MVS run on NpS (Fm-3m), (001) surface, 5.4 Å film finished: density of states N(E) averaged over approximately E_F ± 0.2 eV = 0.354 states/eV per atom, electron spin polarization in an energy window around E_F = -14.46 %, largest atomic spin magnetic moment = 3.911 Bohr magnetons
HSE12s run on Ga4La9(001) (I4/m), slab thickness = 7.6 Å finished: density of states N(E) averaged over approximately E_F ± 0.2 eV = 1.046 states/eV per atom
DFT-PBEsol run on Fe5PtPd3Ni (P4mm) finished: density of states N(E) averaged over approximately E_F ± 0.2 eV = 0.691 states/eV per atom, electron spin polarization in an energy window around E_F = -53.64 %, VRH shear modulus G = 97.33 GPa, polycrystalline Young's modulus (Hill) = 252.3 GPa, C11 = 380.8 GPa, C12 = 80.42 GPa
DFT-r2SCAN run on RuRh2 (P-3m1), (11-20) surface, 4.0 Å film finished: density of states N(E) averaged over approximately E_F ± 0.2 eV = 1.488 states/eV per atom
DFT-HSE06 run on Co8Ir(001) (I4/mmm), slab thickness = 7.0 Å (remark: doubtful: the cells may be in different spin or electronic states, so their differences needn't come from the stated change) finished: density of states N(E) averaged over approximately E_F ± 0.2 eV = 0.243 states/eV per atom, electron spin polarization in an energy window around E_F = -7.51 %, largest atomic spin magnetic moment = 2.204 Bohr magnetons
DFT (LDA) run on ZrSc3(110) (P4/mmm), slab thickness = 4.5 Å finished: density of states N(E) averaged over approximately E_F ± 0.2 eV = 1.993 states/eV per atom
DFT-r2SCAN run on BaRhIn2 (Cmcm), (001) surface, 12.0 Å film finished: density of states N(E) averaged over approximately E_F ± 0.2 eV = 0.531 states/eV per atom
DFT-r2SCAN run on Ag5F6(010) (C2/m), slab thickness = 14.6 Å finished: density of states N(E) averaged over approximately E_F ± 0.2 eV = 0.509 states/eV per atom
DFT-r2SCAN run on Zn4AgSr5(110) (P4/mmm), slab thickness = 8.1 Å finished: density of states N(E) averaged over approximately E_F ± 0.2 eV = 0.865 states/eV per atom
vdW-DF run on InMg2Ba6(001) (Fmmm), slab thickness = 9.1 Å (remark: doubtful) finished: density of states N(E) averaged over approximately E_F ± 0.2 eV = 0.994 states/eV per atom
DFT (LDA) run on AlBa2(10-10) (P-62m), slab thickness = 15.2 Å finished: density of states N(E) averaged over approximately E_F ± 0.2 eV = 1.141 states/eV per atom
DFT-PBEsol run on InAu2Mg3(110) (Pmc2_1), slab thickness = 7.9 Å (remark: doubtful) finished: density of states N(E) averaged over approximately E_F ± 0.2 eV = 0.362 states/eV per atom